Computed values

Formula, Symmetry, Method, Calculated E_onset − Eg [eV], Direct absorption edge (α = 10 μm⁻¹) [eV], Direct absorption coefficient at 589 nm [per μm], Maximum theoretical PV efficiency for a 0.5-micrometer-thick absorber (direct absorption only) [%]
MnCaRbCl6, #5, r2SCAN+U+rVV10 shifted to the HSE06 gap, 0.05, 2.67, 1.0, 11.3